Simulation summary

Task: estimate the HSE12s result for KGaGe (space group P63/mmc).
Answer: theoretical minimum direct energy gap 0.976 eV

Task: estimate the HSE06 result for TlInTe₂ (thallium indium ditelluride) (space group #119).
Answer: theoretical minimum direct energy gap 1.369 eV

Experimentally, unstrained Zn2SiO4 (willemite, R-3) has a band gap of 5.4 eV.
Q: What does r²SCAN give for Zn₂SiO₄ (zinc silicate) (space group #121) (+1% uniaxial strain along [001])?
A: The theoretical minimum direct energy gap is 3.806 eV.

Q: What does HSE06 give for AgGa₃As₂S₂ (space group #115) (on the lattice of AgGa3As2Se2)?
A: The theoretical minimum direct energy gap is 0.921 eV.

Task: estimate the rMGGAC result for K2MgCdP2 (space group P-4m2).
Answer: theoretical minimum direct energy gap 2.086 eV

Q: What does HLE17 give for Ge₂Si (space group #156) (-1.5% biaxial strain in the (0001) plane)?
A: The theoretical minimum direct energy gap is 0.977 eV.

Task: estimate the rVV10 result for WSeCl₄ (space group #2).
Answer: theoretical minimum direct energy gap 1.248 eV

Q: What does HSE06 give for NaAg4Br5 (space group I4/mmm) (on the lattice of NaAg4Cl5)?
A: The theoretical minimum direct energy gap is 3.881 eV.